First-principles data

compound; case; theory; remark; free energy of the third transition state (Si-O bond breaking with hydrogen transfer) with respect to the isolated reactants at 25 °C [kJ/mol]
low-k OSG Si-O scission by HF with HCl (aqueous, cluster model Si(CH3)2(OH)-OSiH3); 3 more waters included explicitly, 1 mol dm⁻³ etchant with its components already associated, proceeds associatively; ωB97M-V/C-PCM//B3LYP-D4; "this method missed its lab check; in ωB97M-V/SMD it lies below a neighboring minimum, so is no barrier from that side"; 41.8